amorphous InGaZnO4 (cooled at 3 K/ps), 24 Zn atoms, defect-free, quenched sample 5
functional: r2SCAN
remark: not checked against measurements; a learned potential made the glass
atom-to-atom spread (1σ) of the initial-state Zn 1s shift: 0.27 eV
most negative initial-state Zn 1s XPS chemical shift from the mean binding energy: -0.60 eV
highest initial-state Zn 1s binding energy minus the mean for the same atoms: 0.55 eV

amorphous In-Zn oxide (In:Zn = 1:5), 60 Zn atoms, defect-free, quenched sample 2
functional: r2SCAN
remark: not checked against measurements; a learned potential made the glass
atom-to-atom spread (1σ) of the initial-state Zn 1s shift: 0.30 eV
most negative initial-state Zn 1s XPS chemical shift from the mean binding energy: -0.60 eV
highest initial-state Zn 1s binding energy minus the mean for the same atoms: 1.03 eV

amorphous Ga-Zn oxide (Ga:Zn = 2:1), 24 Zn atoms, defect-free, quenched sample 2
functional: r2SCAN
remark: not checked against measurements; a learned potential made the glass
atom-to-atom spread (1σ) of the initial-state Zn 1s shift: 0.33 eV
most negative initial-state Zn 1s XPS chemical shift from the mean binding energy: -0.53 eV
highest initial-state Zn 1s binding energy minus the mean for the same atoms: 0.58 eV

amorphous InGaZnO_x (In/Ga/Zn molar ratio 1/1/2), 36 Zn atoms, defect-free, quenched sample 5
functional: r2SCAN
remark: not checked against measurements; a learned potential made the glass
atom-to-atom spread (1σ) of the initial-state Zn 1s shift: 0.31 eV
most negative initial-state Zn 1s XPS chemical shift from the mean binding energy: -0.59 eV
highest initial-state Zn 1s binding energy minus the mean for the same atoms: 0.72 eV